First-principles data

K2AcLaS4 (P2/m) by r2SCAN (remark: doubtful) -> mean electron effective mass 0.68 m_e
Cd3BeS3Te (R3m) by TASK -> mean electron effective mass 0.25 m_e
In2GaAlSb4 (Amm2) by r²SCAN+D4 (remark: doubtful: the gap is so narrow that the bands may be inverted) -> mean electron effective mass 0.03 m_e
CdC2N2Se2 (C2/c) by r2SCAN -> mean electron effective mass 1.21 m_e
Be2ZnCdSe4 (Pc, no. 7) by PBEsol -> mean electron effective mass 0.17 m_e
Sc2In3YN6 (C2/m, no. 12) by r2SCAN (remark: doubtful) -> mean electron effective mass 0.69 m_e
NaLi3Sr2O4 (Cm, no. 8) by PBEsol -> mean electron effective mass 0.44 m_e
GaPOS3 (P1, no. 1) by PBEsol -> mean electron effective mass 0.80 m_e
V4I5Br3 (Cm, no. 8) by rVV10 (remark: not the ground state; doubtful) -> mean electron effective mass 1.51 m_e
SrCaNCl (P-6m2) by MGGAC -> mean electron effective mass 0.72 m_e
LuCuOS (R-3m) by HSE06 -> mean electron effective mass 0.32 m_e
Mg2HgO3 (R-3m, no. 166) by r2SCAN -> mean electron effective mass 0.42 m_e
Sc2SnS4 (C2/m, no. 12) by r²SCAN+SOC -> mean electron effective mass 0.43 m_e
Li4HF3 (Pm-3m) by TM -> mean electron effective mass 1.26 m_e
KRuF6 (potassium hexafluororuthenate(V)) (R-3, no. 148) by r2SCAN (remark: doubtful) -> mean electron effective mass 8.53 m_e
Fr2AgBiBr3Cl3 (Fmm2) by r²SCAN+D3(BJ)-ATM -> mean electron effective mass 0.34 m_e
SnSi4Ge5 (Imm2, no. 44) by HSE06 (remark: doubtful) -> mean electron effective mass 0.26 m_e
Li5BrI4 (I4/mmm, no. 139) by mBEEF (remark: doubtful) -> mean electron effective mass 0.70 m_e
Sr2SbAs5 (Cm, no. 8) by r2SCAN -> mean electron effective mass 0.30 m_e
CaMg3As2N6 (P1, no. 1) by PBEsol -> mean electron effective mass 0.28 m_e
Mg2SnGeAs4 (I-4, no. 82) by LDA -> mean electron effective mass 0.05 m_e
Ca2LaBiO6 (R-3, no. 148) by r²SCAN+rVV10 (remark: doubtful) -> mean electron effective mass 0.94 m_e
BaAu2SnO2Se2 (C2, no. 5) by optB88-vdW -> mean electron effective mass 0.47 m_e
In2AlGaSe4 (Cm, no. 8) by AK13 -> mean electron effective mass 0.40 m_e